Simulation summary

At the transition-state theory on rev-vdW-DF2//r²SCAN+rVV10 level, the reaction O-Sn(iPr)(NMe2)2* + H2O → O-Sn(iPr)(NMe2)(OH)* + HNMe2 (co-reactant's ligand exchange; following O-H* + Sn(iPr)(NMe2)3 → O-Sn(iPr)(NMe2)2* + HNMe2; the grafted Sn is bonded to one O and one OH of the surface) on hydroxylated wurtzite ZnO(0001) (5.6 bridging OH nm⁻²) (1.08 nm² surface cell) (remark: r2SCAN+rVV10 missed its lab check on barriers; a higher saddle may lie on the way; a lower path may exist; the barrier may be largely the molecule's release from another site; the polar slab has an unscreened field) shows a log10 of the rate constant of crossing the barrier in s⁻¹ (from the adsorbed state, 400 °C) of 6.6.
According to r²SCAN+rVV10//rev-vdW-DF2, CH$_2$(ads) on Ir(111) at a preadsorbed hfac coverage of 1.9 nm⁻² (1.61 nm² cell, hfac: hexafluoroacetylacetonate) (remark: the same calculation in rev-vdW-DF2 missed its lab check on clean surfaces; an adsorbed state may be short-lived; the clean surface's cell may differ in width) has a change in adsorption energy from the clean surface (positive if weaker) of 0.01 eV.
At the r2SCAN level, an O vacancy with added 2 H near the interface of Al-doped HfO2/SiO2 on Si(001) (0.5 Å into the amorphous SiO2 from interface 2, the first interface of SiO2 with HfO2) (remark: one site in one model; one charge is only metastable; the passivant doesn't stay bonded at the defect; the same calculation in HSE06 missed its lab check) shows a transition level above valence band of Si (+2/0) of -0.64 eV.
According to RPBE, an ordered alloy formed by replacing 1 out of every 16 Ru atoms with Pb in elemental ruthenium (Ru) (P6$_3$/mmc) (cell formula Ru$_{15}$Pb, SG P$\bar{6}$m2, charge 0) has a mean lattice constant a (of the host's cell) of 2.768 Å and a mean lattice constant c (of the host's cell) of 4.386 Å.
According to RPBE//r²SCAN+rVV10, the reaction Sn(dmae)* + F* + Hdmae(g) → Sn(dmae)2* + HF(g) (dmae = 2-dimethylaminoethoxide) at a top Sn atom (originally bonded to 6 F) on SnF$_4$(001) slab (1.65 nm² surface cell) (remark: not checked against measurements) has a reaction energy of the ligand's uptake of 0.75 eV.
According to HSE06 on r²SCAN geometries, Mn_In substitutional defect in the In core of a 60° full dislocation in indium monophosphide (InP) (F$\bar{4}$3m) (Burgers vector 1/2⟨110⟩, line along ⟨110⟩, glide plane (111), core structure: glide set, with a 5/7 ring and a single period, one defect per 16.7 Å of line) (remark: the same calculation in r2SCAN missed its lab check in Si; includes the potential of a charged line, which depends on the cell) has a binding energy to the dislocation (positive if they attract, charge -1) of 0.34 eV.
At the rev-vdW-DF2//r²SCAN+rVV10 level, the ligand transfer F* + Zn(CH3)2 → CH3* + ZnF(CH3), which hands CH3 to a top La atom (originally bonded to 9 F) on LaF$_3$(0001) slab (1.33 nm² surface cell) (remark: r2SCAN+rVV10 missed its lab check on barriers; a lower path may exist; the ligand ends on another atom) shows an overall barrier (largest rise from any state to a later one, desorption included) of 2.29 eV.
At the HSE06 level, a substitutional Co impurity at the Ti site in tetragonal strontium titanium trioxide (charge +1, spin 1, about C1 symmetry, nucleus: Sr with 12 O at 2.66 to 2.87 Å, 3.33 Å from the atom with the most spin, mean of 3 alike) (remark: a lower, rearranged state exists; some of the distortion may be the host's own; the isotropic part lacks core polarization) shows a principal ⁸⁷Sr hyperfine value (smallest in size) of -0.65 MHz, a principal ⁸⁷Sr hyperfine value (middle in size) of -0.68 MHz and a principal ⁸⁷Sr hyperfine value (largest in size) of -1.41 MHz.
At the r2SCAN level, an O atom (bonded to 2 Ga and 1 Zn; 3.05 Å from the defect) at an O vacancy (charge 0; the missing O was bonded to 1 In and 2 Zn; nearest metals Zn at 1.8 Å, In at 1.8 Å, Zn at 1.8 Å, In at 3.4 Å and In at 3.4 Å) in amorphous In-Ga-Zn oxide (In:Ga:Zn = 1:3:2) (remark: such values missed their lab check; a learned potential made the glass) shows a quadrupole coupling C_Q of ¹⁷O of 5.68 MHz and a field-gradient asymmetry η of 0.26.
At the PBEsol on HSE06 geometries level, W on Ga's site in InGaZnO4 (P2/m) (Ga and Zn ordered in rows, charge +1, spin 1, about Cs symmetry, nucleus: Ga with 4 O at 1.88 to 1.90 Å, 3.19 Å from the atom with the most spin) shows a quadrupole coupling eQVzz/h of ⁶⁹Ga of -9.33 MHz and a net spin on the atom (in its Voronoi cell) of 0.027 electrons.
At the HSE06 ΔSCF on r²SCAN geometries level, an In atom (with a share of the trapped electrons; neighbours O at 2.06, 2.13, 2.16 and 2.21 Å; nearest metal In at 3.02 Å; 2.19 Å from the defect) at an O vacancy (charge 0; the missing O was bonded to 3 In; nearest metals In at 1.8 Å, In at 1.9 Å, In at 2.2 Å, Zn at 3.4 Å and Zn at 3.5 Å) in amorphous In-Zn-O with In:Zn = 5:1 (remark: not checked against measurements; a learned potential made the glass; it may ionize in a larger cell; includes a lasting rearrangement of the glass) shows a core-level In 3d binding-energy shift (relative to its element's mean in the defect-free film) of 0.21 eV.
At the HISS level, a complex of a Cu interstitial defect and substitutional Sn in diamond cubic elemental silicon (N↑ − N↓ equivalent to 0 μB at q = +1 and 1 μB at q = 0) (remark: depends on the cell's size; this method missed its lab check) shows a transition level above valence band (+1/0) of 1.35 eV and a transition level below conduction band (+1/0) of 0.07 eV.